Simulation summary

Sn8Au2Ni3Co [Pm, no. 6] by HSE → density of states within about 0.4 eV of the Fermi level 0.276 states/eV per atom
Hf3FeRh2 [P4/mmm] by HSE (remark: doubtful) → net moment 0.2 μB per atom
CrTa7 [R-3m, no. 166] by MS-B86bl → volume 17 Å³ per atom
Na2HgSnS2Te2 [Fmm2], +1.5% uniaxial strain along [001] by PET-MAD-S 1.6 (machine-learned potential) → energy relative to the unstrained cell 0.491 meV/atom, uniaxial stress, positive in tension 0.333 GPa
Ni3Sb2 [Ibam, no. 72], -1% isotropic strain within the (001) plane by HSE → theoretical band gap 0.0 eV
GeSi8C [R3m, no. 160] by DFT-LDA → density of states within about 0.2 eV of the Fermi level 0.068 states/eV per atom
SnAg2MgS4 [I-42m, no. 121] by GGA-PBEsol → mean electron mass 0.12 electron masses
ZrPbP2O8 [C2/m, no. 12], constrained to the BaZrP2O8 lattice by GGA-PBEsol (remark: doubtful) → mean electron mass 1.36 electron masses